Computed values

transition-state theory on r2SCAN+rVV10 run on GeO2 with an amorphous structure, reaction Ge-O + HBr → Ge-Br + H-O of one molecule with one Ge-O bond, at one 1.74 Å bond picked for a low product, with the attacked Ge bonded to 4 O, and the leaving O to 2 Ge at an angle of 136° to the bond (remark: not checked against measurements; a learned potential made the glass; the attacked bond doesn't fully break; no tunnelling or back reaction) finished: log10 of the prefactor in s⁻¹ (including the zero-point term, 25 °C) = 12.8, log10 of the rate constant in s⁻¹ (once the molecule is beside the bond, 400 °C) = 8.2, log10 of the rate per bond in s⁻¹ (in equilibrium with the gas at 1 bar, 400 °C) = 4.6, log10 of the prefactor in s⁻¹ (including the zero-point term, 400 °C) = 12.3, log10 of the rate constant in s⁻¹ (once the molecule is beside the bond, 900 °C) = 9.8, log10 of the rate per bond in s⁻¹ (in equilibrium with the gas at 1 bar, 900 °C) = 5.1
transition-state theory on r2SCAN+rVV10 run on organosilicate glass (SiCOH) with CH3/Si = 1/3 (Si30C10O55H30 model), reaction Si-O + HBr → Si-Br + H-O of one molecule with one Si-O bond, at one 1.63 Å bond picked for a low product, with the attacked Si bonded to 3 O and 1 C, and the leaving O to 2 Si at an angle of 151° to the bond (remark: not checked against measurements; the glass is a bond-switching model; rough, as the saddle's unstable mode wasn't resolved; no tunnelling or back reaction) finished: log10 of the prefactor in s⁻¹ (including the zero-point term, 900 °C) = 11.8